Formula  Theory  Remark  Result
O-site H (H_O) in an amorphous InGaZnO₄ model cooled at 3 K/ps  DD-PBE0  a learned potential made the glass; not checked against measurements; leaves out levels buried in the valence band; some of its traps are shallow in r2SCAN, and may ionise in a larger cell  standard deviation over sites of the filled Kohn-Sham defect level (charge -1) 0.31 eV
V_O defect in amorphous In₂O₃  DD-PBE0  a learned potential made the glass; may be too deep; leaves out levels buried in the valence band; some of its traps are shallow in r2SCAN, and may ionise in a larger cell  standard deviation over sites of the filled Kohn-Sham defect level (charge 0) 0.34 eV
one H trapped in an O vacancy in amorphous Ga₂O₃  DD-PBE0  a learned potential made the glass; not checked against measurements; leaves out levels buried in the valence band  standard deviation over sites of the filled Kohn-Sham defect level (charge -1) 0.57 eV
vacant O site in amorphous In–Ga–Zn oxide (In:Ga:Zn = 1:4:1)  HSE06 hybrid DFT  a learned potential made the glass; probably too shallow; leaves out levels buried in the valence band; some of its traps are shallow in r2SCAN, and may ionise in a larger cell  standard deviation over sites of the filled Kohn-Sham defect level (charge 0) 0.41 eV
an O vacancy holding one H in amorphous In-Ga-Zn oxide (In:Ga:Zn = 1:3:6)  DD-PBE0  a learned potential made the glass; not checked against measurements; leaves out levels buried in the valence band; some of its traps are shallow in r2SCAN, and may ionise in a larger cell  standard deviation over sites of the filled Kohn-Sham defect level (charge -1) 0.48 eV
vacant O site in amorphous In–Ga–Zn oxide (In:Ga:Zn = 3:2:1)  HSE06 hybrid DFT  a learned potential made the glass; probably too shallow; leaves out levels buried in the valence band; some of its traps are shallow in r2SCAN, and may ionise in a larger cell  standard deviation over sites of the filled Kohn-Sham defect level (charge 0) 0.39 eV
vacant O site in amorphous In–Ga–Zn oxide (In:Ga:Zn = 2:1:1)  r2SCAN meta-GGA  a learned potential made the glass; probably too shallow; leaves out levels buried in the valence band; some of its traps are shallow in r2SCAN, and may ionise in a larger cell  standard deviation over sites of the filled Kohn-Sham defect level (charge 0) 0.27 eV
interstitial hydrogen in amorphous indium zinc oxide (In:Zn = 2:1)  HSE06 hybrid DFT  a learned potential made the glass; not checked against measurements; leaves out levels buried in the valence band; some of its traps are shallow in r2SCAN, and may ionise in a larger cell  standard deviation over sites of the filled Kohn-Sham defect level (charge -1, as a hydroxyl beside two trapped electrons) 0.41 eV
O vacancy with one H inside, in amorphous InZnO (cation ratio In:Zn = 1:3)  DD-PBE0  a learned potential made the glass; not checked against measurements; leaves out levels buried in the valence band; some of its traps are shallow in r2SCAN, and may ionise in a larger cell  standard deviation over sites of the filled Kohn-Sham defect level (charge -1) 0.28 eV
H_i in a-In-Ga-Zn-O (In:Ga:Zn = 3:1:2)  HISS  a learned potential made the glass; not checked against measurements; leaves out levels buried in the valence band; some of its traps are shallow in r2SCAN, and may ionise in a larger cell  standard deviation over sites of the filled Kohn-Sham defect level (charge -1, as a hydroxyl beside two trapped electrons) 0.46 eV
O-site vacancy in 1:2 In:Ga amorphous oxide (cation atomic ratio)  HSE06 (relaxed in HSE06)  a learned potential made the glass; probably too shallow; leaves out levels buried in the valence band; some of its traps are shallow in r2SCAN, and may ionise in a larger cell  standard deviation over sites of the filled Kohn-Sham defect level (charge 0) 0.41 eV
interstitial hydrogen in amorphous gallium zinc oxide (Ga:Zn = 1:5)  HSE06 hybrid DFT  a learned potential made the glass; not checked against measurements; leaves out levels buried in the valence band; some of its traps are shallow in r2SCAN, and may ionise in a larger cell  standard deviation over sites of the filled Kohn-Sham defect level (charge -1, as a hydroxyl beside two trapped electrons) 0.43 eV
V_OH defect (one H inside an O vacancy) in a-In-Ga-Zn-O with In:Ga:Zn = 2:1:3  HISS  a learned potential made the glass; not checked against measurements; leaves out levels buried in the valence band; some of its traps are shallow in r2SCAN, and may ionise in a larger cell  standard deviation over sites of the filled Kohn-Sham defect level (charge -1) 0.44 eV
vacant O site in amorphous In–Ga–Zn oxide (In:Ga:Zn = 5:1:6)  r2SCAN meta-GGA  a learned potential made the glass; probably too shallow; leaves out levels buried in the valence band; some of its traps are shallow in r2SCAN, and may ionise in a larger cell  standard deviation over sites of the filled Kohn-Sham defect level (charge 0) 0.29 eV
O vacancy with one H inside, in amorphous GaZnO (cation ratio Ga:Zn = 2:1)  HISS  a learned potential made the glass; not checked against measurements; leaves out levels buried in the valence band; some of its traps are shallow in r2SCAN, and may ionise in a larger cell  standard deviation over sites of the filled Kohn-Sham defect level (charge -1) 0.42 eV
an O vacancy in amorphous In-Ga oxide (In:Ga = 1:5)  HSE06 (relaxed in HSE06)  a learned potential made the glass; probably too shallow; leaves out levels buried in the valence band  standard deviation over sites of the filled Kohn-Sham defect level (charge 0) 0.38 eV